Computed values

compound; functional; remark; Γ_hop per path on the terrace at 25 °C [s⁻¹]; Γ_hop per path on the terrace at 100 °C [s⁻¹]; Γ_hop per path on the terrace at 250 °C [s⁻¹]; Γ_hop per path on the terrace at 400 °C [s⁻¹]
lone iridium adatom at a B step on Ir(111) whose edge has magnesium in every second site; transition-state theory on RPBE with r²SCAN+rVV10's prefactor; "the same calculation in r2SCAN+rVV10 missed its lab check on barriers; the adatom is metastable, as it's lower once it enters or rearranges the surface; the added element's arrangement is assumed"; 91000; 2.8e+06; 1.4e+08; 1.2e+09